First-principles data

According to RPBE//rev-vdW-DF2, the reaction MoH2Cp2(g) + 20/3 O3(g) → Mo(s) + 10 CO2(g) + 6 H2(g) (remark: this method missed its lab check, putting depositions too far uphill) has a ΔE$_{el}$ for the reaction of -50.01 eV, a Gibbs reaction energy at 200 °C, all gases at 1 bar each of -55.61 eV, a Gibbs reaction energy at 300 °C, all gases at 1 bar each of -56.65 eV and a Gibbs reaction energy at 400 °C, all gases at 1 bar each of -57.71 eV.